RPBE run on •Ge≡Ge3 defect near the GeO2/Ge(110) interface, 0.8 Å into the Ge from interface 2, total charge 0, reaction: Ge• + H2 → Ge-H + H (remark: one path at one site in one model; the released atom ends up bonded, not free; not checked against measurements) finished: energy of the initial state relative to the neutral dangling bond alone and H2 in the gas = 0.73 eV, energy of the transition state relative to the neutral dangling bond alone and H2 in the gas = 2.14 eV, energy of the final state relative to the neutral dangling bond alone and H2 in the gas = 1.26 eV